First-principles data

- trigonal GeZr4S3Se7 [P3m1, #156]: r2SCAN+D3(BJ) enthalpy of formation -1.38 eV atom⁻¹
- monoclinic Cd2SrK2S4 [C2/m, #12]: HSE06 (remark: doubtful: it includes the strain energy of another functional's geometry) enthalpy of formation -1.28 eV atom⁻¹
- MgHgSiGeP4 [I-4]: AM05 enthalpy of formation -0.25 eV atom⁻¹
- orthorhombic Al2In2N3As [Pmm2, #25]: BEEF-vdW enthalpy of formation -0.32 eV atom⁻¹